DFT results

- (2×1)-reconstructed Si(100) surface with each dimer atom capped by a single H, etch step (*Si)2(*SiH)Si(CH3) + H2O(g) → (*Si)2Si(CH3)(OH) + *SiH2 (H2O breaking the Si-Si dimer bond), A_cell = 1.18 nm²: RPBE//r2SCAN+rVV10 (remark: not checked against measurements) pre-reaction adsorption energy (negative = favorable) 0.06 eV, energy change on forming the product from the separated reactants 0.01 eV
- N_O defect in a-In-Ga-Zn-O with a cation ratio of In:Ga:Zn = 1:4:1, O site, originally CN = 3 with r(O–Ga) = 1.82, 1.83 Å and r(O–Zn) = 2.02 Å: DD-PBE0 (remark: a learned potential made the glass; not checked against measurements, and a related check on crystals missed; a single hole may be bound too weakly; one site in one model; includes a lasting rearrangement of the glass) effective electron–electron correlation energy U 0.83 eV
- gas-phase dissociative electron attachment e⁻ + Zr(vinyl)Cl3 → ZrCl3⁻ + C2H3: r2SCAN-D4//ωB97X-D3(BJ) (remark: not checked against measurements; a ground state's spin is unsure) thermodynamic threshold (T = 0 K) 1.94 eV
- an adatom of Pt on free-standing monolayer arsenene (buckled honeycomb): r2SCAN+rVV10 (remark: depends on the cell's size; such values missed their lab check) charge-state transition level (-1/-2) referenced to the VBM 2.43 eV, charge-state transition level (-1/-2) under the CBM -0.51 eV, vacuum-referenced (-1/-2) charge transition level -3.24 eV
- gaseous SiCl(NMe2)2, name: chlorobis(dimethylamido)silicon: ωB97X-D3(BJ) lowest integrated Hirshfeld spin density on a dimethylamido (NMe2) ligand 0.10, maximum Hirshfeld spin population (α − β) of one N(CH₃)₂ fragment 0.14
- threefold-coordinated Si atom bonded to two Si and one O, close to the interface of HfO2/SiO2 on Si(001), 0.5 Å into the Si from interface 4, the lower (001) face of Si against SiO2, total charge +1, reaction: Si-F → bare Si + F in a nearby bond: HSE06 + transition-state theory with a kT/h prefactor (remark: one path at one site in one model; not checked against measurements) log10 of the reverse rate per second (at 125 °C) -1.8, log10 of the reverse rate per second (at 400 °C) 4.5
- gaseous Ni(OH)(acac), name: (acetylacetonato)(hydroxo)nickel: binary-encounter-Bethe (BEB) theory on Hartree-Fock orbitals with an ωB97M-V threshold (remark: not checked against measurements; its ionization threshold is unsure; Hartree-Fock's electronic state may differ from DFT's) total ionization cross section at an incident electron energy of 70 eV 16.7 Å², total ionization cross section at an incident electron energy of 100 eV 17.1 Å², total ionization cross section at an incident electron energy of 200 eV 14.8 Å², total ionization cross section at an incident electron energy of 500 eV 9.40 Å², total ionization cross section at an incident electron energy of 1000 eV 5.91 Å²
- amorphous TiO2 film surface with an areal OH density of 4.1/nm², H2O adsorbed on a full inhibitor layer of butanethiol (bound by BuSH + OH* → C4H9S* + H2O; 2.7 per nm²), in-plane cell area 1.46 nm²: transition-state theory on rev-vdW-DF2//r2SCAN+rVV10 (remark: r2SCAN+rVV10 missed its lab check on layers' densities and losses; one patch of a glass that a learned potential made) Ea(molecular desorption, 250 °C) in the Arrhenius rate law 0.64 eV, common logarithm of k_des in s⁻¹ for the molecularly adsorbed species leaving intact at 150 °C 8.2, common logarithm of k_des in s⁻¹ for the molecularly adsorbed species leaving intact at 250 °C 9.7, common logarithm of k_des in s⁻¹ for the molecularly adsorbed species leaving intact at 350 °C 10.7, common logarithm of k_des in s⁻¹ for the molecularly adsorbed species leaving intact at 450 °C 11.3
- MoF5 + SiI3 → MoF4 + SiFI3 reaction with all species adsorbed on Si-terminated Mo3Si(110): rev-vdW-DF2 (remark: this method missed its lab check) E_act vs. separately adsorbed reactants 1.26 eV
- gas-phase reaction TeHF → Te + HF: ωB97M-V//PBE0-D3(BJ) (remark: not checked against measurements; spin-contaminated; the products need a change of spin) ΔH‡_298K for a single step 186.3 kJ mol⁻¹, Gibbs activation energy of the one-step reaction at 298 K and 1 bar 186 kJ mol⁻¹, Gibbs activation energy of the one-step reaction at 500 K and 1 bar 186 kJ mol⁻¹, Gibbs activation energy of the one-step reaction at 700 K and 1 bar 187 kJ mol⁻¹
- excess oxygen atom in a-Al60Ti40, mean over cells, at the highest saddle of the easiest endless path: r2SCAN (remark: a learned potential made the glass) distance from O to the nearest host atom 1.85 Å, coordination number of O 4
- amorphous Ga2O3, Ga atom (bonded to 5 O; 3.26 Å from the defect) at interstitial H (charge +1; as a hydroxyl; nearest metals Ga at 2.3 Å, Ga at 2.4 Å, Ga at 2.4 Å, Ga at 2.8 Å and Ga at 3.0 Å): r2SCAN (remark: such values missed their lab check; a learned potential made the glass) nuclear quadrupole coupling constant C_Q of ⁷¹Ga -12.4 MHz, quadrupolar asymmetry parameter ηQ 0.33